DFT results

SevenNet-0 (machine-learned potential) gives Co2FeSi [Fm-3m] a volume of 11.2 Å³ per atom.

DFT (PBEsol) predicts that Hf4RhIn [P4/mmm] has a volume of 19.9 Å³ per atom.

MS0 predicts that trigonal VWC2 [P31m] has a volume of 10.5 Å³ per atom.

r2SCAN+SOC predicts that tetragonal VGe2 [I4/mmm] has a volume of 14.5 Å³ per atom.

DFT (r2SCAN) gives orthorhombic GaZnAg2 [Fmmm] a volume of 16.2 Å³ per atom.

DFT (r2SCAN) gives PbCdSn2Te4 [P2/m] (-0.8% uniaxial strain along [001]) a volume of 31.8 Å³ per atom.

DFT (r2SCAN) gives trigonal NbTi3Hf2N6 [P-3m1] a volume of 10.4 Å³ per atom.

DFT (PBEsol) gives monoclinic TiHfMg2N4 [P2/m] a volume of 10.4 Å³ per atom.